Simulation summary

- gallium nitride [P63mc], wurtzite structure, in tension along [10-10], other stresses relaxed: r2SCAN Young's modulus (at small strain) 302 GPa
- CrB-type niobium monoboride [Cmcm]: r²SCAN + Boltzmann transport (remark: this method missed its lab check) electron mean free path at 295 K, as ρλ over the phonon-limited resistivity (along a) 15.3 nm, electron mean free path at 295 K, as ρλ over the phonon-limited resistivity (along b) 14.9 nm, electron mean free path at 295 K, as ρλ over the phonon-limited resistivity (along c) 15.4 nm, current-weighted electron mean free path at 295 K (along a) 16.9 nm, current-weighted electron mean free path at 295 K (along b) 16.3 nm, current-weighted electron mean free path at 295 K (along c) 16.6 nm
- reaction Zn(Me-amd)(C2H5)* → Zn(C2H5)* + Me-amd* on Ru(0001), Me-amd: N,N'-dimethylacetamidinate: harmonic transition-state theory on r²SCAN+rVV10//rev-vdW-DF2 (remark: the same calculation in rev-vdW-DF2 missed its lab check on barriers; no saddle, as the path falls straight to the products; a reactant or product has no intact minimum) log10 of the backward rate constant in s⁻¹ (300 °C, per site at unit coverages) 9.2
- a 6-atom Ir cluster on bare monoclinic HfO2(-111), lowest form found, unreacted with the surface: r²SCAN+rVV10 (remark: this method missed its lab check; rests on an intact structure that is metastable against reacting with the surface) binding energy per atom against isolated adatoms (positive if bound) 2.13 eV, energy to detach one atom as an isolated adatom 2.36 eV, energy per atom relative to the bulk metal 2.45 eV, binding energy per atom against free atoms (positive if bound) 5.13 eV, energy to split into adsorbed clusters of 4 and 2 atoms 2.67 eV, energy to split into adsorbed clusters of 3 and 3 atoms 2.60 eV
- one Co atom on a free-standing octahedral (1T) PtS2 monolayer missing one S atom from its upper face, at the transition state for passing through: r²SCAN+rVV10 deformation energy of the sheet 2.42 eV
- aqueous [La(OH)3(H2O)5] complex, dodecahedral, singlet: B3LYP-D4/C-PCM with 12 explicit outer waters mean bond length from La to hydroxide 2.492 Å, mean bond length from La to water 2.728 Å, mean number of hydrogen bonds donated to the outer waters 9.5, mean number of hydrogen bonds accepted from the outer waters 7.5
- gas-phase reaction SnH3Me → SnH2 + CH4: transition-state theory on ωB97M(2)//PBE0-D3(BJ) (remark: not checked against measurements) log10 of the high-pressure rate constant in s⁻¹ (200 °C) -12.8, log10 of the high-pressure rate constant in s⁻¹ (300 °C) -8.2, log10 of the high-pressure rate constant in s⁻¹ (400 °C) -4.9
- (110)-oriented trimolybdenum silicide surface [Pm-3n], outer planes as cut: Mo2/Si2/Mo2/Mo2 at depths of 0.0/0.9/1.7/2.6 Å: optB88-vdW//rev-vdW-DF2 (remark: not checked against measurements) surface energy (at mid-range chemical potentials) 2.77 J/m²
- single silver adatom on suspended monolayer WSe2 (1H polytype) without defects: r²SCAN+rVV10 (remark: not checked against measurements) barrier to pass through the sheet from where it lands 4.56 eV
- an extra Ge atom in fluorosilicate glass (SiOF) with 7% F, Fermi level at mid-gap: PBEsol on r²SCAN geometries (remark: not checked against measurements; the glass is a bond-switching model; no lower charge was tried) most stable charge state 0.00 e
- clean (0001) facet of α-phase Al2O3, ordered monolayer of the phosphonic acid C4H11O3P (R-PO(OH)2 → RPO3H* + H*, R = butyl, H* on a surface anion): optB88-vdW on rev-vdW-DF2 geometries (remark: not checked against measurements; a small difference, which magnifies errors; at one density or more, protons moved, so the layer isn't quite the equation's product; at one density or more, includes a rearrangement of the surface) reaction energy per added molecule (on going from 2.56 to 3.41 per nm², negative if favourable) -2.0 eV, reaction energy per added molecule (on going from 3.41 to 5.11 per nm², negative if favourable) -3.7 eV
- gas-phase reaction ZrF4(thf) → ZrF4 + THF, thf: tetrahydrofuran: a collision-limit estimate on CCSD(T)//PBE0-D3(BJ) (remark: not checked against measurements) log10 of an upper bound on the high-pressure rate constant in s⁻¹ (200 °C) 6.4, log10 of an upper bound on the high-pressure rate constant in s⁻¹ (300 °C) 8.3, log10 of an upper bound on the high-pressure rate constant in s⁻¹ (400 °C) 9.7
- diamond cubic silicon, interstitial carbon adjacent to interstitial carbon, charge -1, spin 1/2, about Cs symmetry, nucleus: C with 3 Si at 1.77 to 1.81 Å, part of the defect, 2.66 Å from the atom with the most spin: r²SCAN on HSE06 geometries (remark: in a test radical the isotropic part was over 25% off the all-electron value) isotropic ¹³C hyperfine coupling a -0.42 MHz, axial ¹³C hyperfine coupling b (A∥ = a + 2b) -0.59 MHz
- tetragonal (P42/nmc) ZrO2 with Mg on 3.12% of the cation sites and compensating vacancies on 1.56% of the O sites, clamped to the polar phase's (111) plane at +1% biaxial strain, in its own lowest orientation, one quasi-random Zr31MgO63 cell: HSE06 on r²SCAN+rVV10 geometries (remark: not checked against measurements) computed band gap (counting any defect levels) 5.61 eV
- CH3C(CH)NC(CH3)(O)O(a) → CH3C(CH)N(a) + CH3C(O)O(a) on the copper (111) surface: optB88-vdW//rev-vdW-DF2 (remark: the same calculation in rev-vdW-DF2 missed its lab check) activation barrier from the adsorbed reactant 0.33 eV
- polar orthorhombic (Pca21) ZrO2 with Sr on 3.12% of the cation sites and compensating vacancies on 1.56% of the O sites, clamped to the polar phase's (111) plane at +1% biaxial strain, in its own lowest orientation, one quasi-random Zr31SrO63 cell: PBEsol (remark: not checked against measurements) shortest edge of the pseudocubic cell 5.076 Å, middle edge of the pseudocubic cell 5.109 Å, longest edge of the pseudocubic cell 5.288 Å
- single silver adatom on an unsupported perfect monolayer of h-BN, at the transition state for passing through: r²SCAN+rVV10 deformation energy of the sheet 11.24 eV
- SnO2 (P42/mnm) with Se on 2.08% of the O sites (1.1×10²¹ cm⁻³), periodic array of neutral dopants, at the undoped r2SCAN lattice, site symmetry m, no spin-orbit coupling: HSE06 on r²SCAN geometries (remark: not checked against measurements; another form is close in energy, and other methods may prefer it) computed mean energy of the lowest Se p level in the gap (above the valence band edge) 0.530 eV, computed bottom of the lowest Se p level in the gap (above the valence band edge) 0.52 eV, computed top of the lowest Se p level in the gap (above the valence band edge) 0.56 eV, filling of the lowest Se p level in the gap 100 %, share on Se of the lowest Se p level in the gap 30 %
- the reaction BH2N(CH3)2* → BHN(CH3)2* + H* on Mo(110): rev-vdW-DF2 (remark: not checked against measurements) reaction energy (each species adsorbed separately) 0.02 eV
- splitting of chemisorbed CHC into adsorbed C2 and a hydrogen adatom on Si-terminated NbSi2(10-12): optB88-vdW//rev-vdW-DF2 (remark: not checked against measurements) reaction energy (each species adsorbed separately) 0.74 eV
- Kr + Ir system (two neutral atoms in free space), lowest electronic state found, head-on collision, by centre-of-mass energy: scalar-relativistic Hartree-Fock (remark: not checked against measurements) distance of closest approach (at 300 eV) 0.945 Å, distance of closest approach (at 1000 eV) 0.697 Å, distance of closest approach (at 3000 eV) 0.513 Å
- an isolated pair of neutral F and As atoms, lowest electronic state found, classical scattering by the repulsive part of the potential, by centre-of-mass energy: scalar-relativistic r²SCAN (remark: not checked against measurements) momentum-transfer cross section (at 100 eV) 2.55 Å², momentum-transfer cross section (at 300 eV) 1.55 Å², momentum-transfer cross section (at 1000 eV) 0.733 Å², momentum-transfer cross section (at 3000 eV) 0.331 Å²
- elementary step CH3N(C)CH2* → CH2N(C)CH2* + H* on the Ni-terminated (100) surface of δ-Ni2Si (axes b < a < c): r²SCAN+rVV10//rev-vdW-DF2 (remark: not checked against measurements) reaction energy (each species adsorbed separately) 0.25 eV
- F adsorbed on free-standing monolayer 1T-HfS2: HSE06 (remark: a shallow level, mostly set by the cell's size; depends on the cell's size; one charge is never the lowest in HSE06 (negative U); such values missed their lab check) transition level above valence band (0/-1) 0.26 eV, transition level below conduction band (0/-1) 1.92 eV, transition level relative to the vacuum level (0/-1) -6.79 eV